{"compound": "Hf₂ZrSi₂", "space_group": "Cmmm, #65", "method": "r²SCAN", "ρ_calc [g/cc]": 9.20, "energy relative to the most stable decomposition products [meV/atom]": 1, "E_coh [eV atom⁻¹]": 6.43, "density of states at the Fermi level [per eV per atom]": 0.68}
{"compound": "Pb₂Ti₃O₈", "space_group": "C2/m, #12", "method": "r²SCAN", "ρ_calc [g/cc]": 6.31, "energy relative to the most stable decomposition products [meV/atom]": 26, "E_coh [eV atom⁻¹]": 5.96}
{"compound": "bismuth copper oxyselenide", "space_group": "P4/nmm, #129", "method": "r²SCAN", "ρ_calc [g/cc]": 8.81, "energy relative to the most stable decomposition products [meV/atom]": -8, "E_coh [eV atom⁻¹]": 3.61, "measured": "density 8.9 g/cm³ (ZrCuSiAs type, 298 K, theoretical density from lattice parameters)"}
{"compound": "copper germanate", "space_group": "R3̄, #148", "method": "r2SCAN+U", "ρ_calc [g/cc]": 3.58, "energy relative to the most stable decomposition products [meV/atom]": 42, "measured": "CuGeO3 (Pmma): density 5.11 g/cm³"}
{"compound": "Y₂Ni₂Hg", "space_group": "Cmmm, #65", "method": "r²SCAN", "ρ_calc [g/cc]": 8.26, "energy relative to the most stable decomposition products [meV/atom]": -27, "E_coh [eV atom⁻¹]": 4.09, "density of states at the Fermi level [per eV per atom]": 0.64}
{"compound": "Ni₂Te₃O₈", "space_group": "C2/c, #15", "method": "r2SCAN+U", "ρ_calc [g/cc]": 5.64, "energy relative to the most stable decomposition products [meV/atom]": -19}
{"compound": "LaZnSn", "space_group": "P63/mmc", "method": "rev-vdW-DF2", "ρ_calc [g/cc]": 6.90, "energy relative to the most stable decomposition products [meV/atom]": -65, "density of states at the Fermi level [per eV per atom]": 0.17}
{"compound": "chalcopyrite cadmium germanium phosphide", "space_group": "I4̄2d, #122", "method": "r²SCAN", "ρ_calc [g/cc]": 4.57, "energy relative to the most stable decomposition products [meV/atom]": -18, "E_coh [eV atom⁻¹]": 3.10, "measured": "density 4.48 g/cm³ (chalcopyrite)"}
{"compound": "wurtzite-stannite CZGS", "method": "r²SCAN", "ρ_calc [g/cc]": 4.40, "energy relative to the most stable decomposition products [meV/atom]": 6, "E_coh [eV atom⁻¹]": 3.67, "measured": "density 4.346 g/cm³ (wurtz-stannite, 300 K, X-ray)"}
{"compound": "Sr₃Mo₂O₉", "space_group": "R3̄c, #167", "method": "r²SCAN", "ρ_calc [g/cc]": 5.38, "energy relative to the most stable decomposition products [meV/atom]": 69, "E_coh [eV atom⁻¹]": 5.75}
{"compound": "B1 manganese monoxide", "method": "r2SCAN+rVV10", "ρ_calc [g/cc]": 5.53, "energy relative to the most stable decomposition products [meV/atom]": 14, "E_coh [eV atom⁻¹]": 5.07, "measured": "density 5.36 g/cm³ (manganosite), cohesive energy 219 kcal/mol (six-coordinate structure)"}
{"compound": "B19 WIr", "method": "GGA-PBEsol", "ρ_calc [g/cc]": 21.22, "energy relative to the most stable decomposition products [meV/atom]": -42, "density of states at the Fermi level [per eV per atom]": 0.60}